[r²SCANh] Ga2Si2O7 in P2_1/c: computed VBM–CBM gap = 5.27 eV